r2SCAN meta-GGA gives CeHTe [P6_3/mmc] a formation energy of -1.4 eV per atom.